Calculated properties

ωB97X-D3(BJ) predicts that the TS of the ligand exchange WOF4(g) + BCl3(g) → WOClF3(g) + BCl2F(g) (step 1 of the 2-step singlet mechanism) has a r(B–F) for the bond made in the reaction of 1.78 angstrom and a MBO of the B–F bond that forms in the reaction of 0.42.